DFT results

Ti3Ni (Pm-3n), Zn substituting for Ni, 1 in 8 by PET-OMat-S (machine-learned potential) → energy of substitution 0.46 eV
Hg2Cd2SeTe3 (#115), point defect Zn_Hg, 1-in-8 replacement by HSE06 (remark: doubtful: it includes the strain energy of another functional's geometry) → energy of substitution -0.64 eV
In5Sn3 (P4/mmm), Ag substituting for In (site 1 of 3), 1 in 20 by LDA (remark: doubtful: it includes the strain energy of another functional's geometry) → energy of substitution 0.27 eV
CsZnAs (C2/m), Sn substituting for As, 1 in 12 by r2SCAN → energy of substitution 1.69 eV
Ba2Pt5Si (I4mm), Pb substituting for Si, 1 in 4 by r2SCAN → energy of substitution 1.85 eV
Ta2Nb10Sn3As (Pmmm), Mg substituting for Sn (next to 10 Nb and 2 Ta), 1 in 6 by HSE06 → energy of substitution 2.22 eV
AgSbS (#62), point defect P_S, 1-in-8 replacement by MACE-MPA-0 (machine-learned potential) → energy of substitution 0.68 eV
lutetium stannate (#227), point defect Sr_Lu, 1-in-8 replacement by PBEsol → energy of substitution 3.62 eV